Simulation summary

HSEsol gives monoclinic RbAuSe2 in C2/c a volume of 31.8 Å3/atom.